scheelite-type calcium selenate, at the lattice parameters of CaMoO<sub>4</sub>
functional: AM05
conduction-band effective mass: 0.54 m0

Li<sub>3</sub>PSe<sub>4</sub> (lithium tetraselenophosphate) in I-42m, No. 121
functional: PBEsol
conduction-band effective mass: 1.03 m0

LaSc3O6 in Imm2, -1% biaxial strain in the (010) plane
functional: mBJ
remark: doubtful
conduction-band effective mass: 6.36 m0

Cs<sub>2</sub>CoSeSF in Cm, No. 8, under uniaxial strain of +1% in the [11-20] direction
functional: PBEsol
remark: doubtful: it relaxed to a cell whose proportions differ from the given one's by over 8%
conduction-band effective mass: 0.80 m0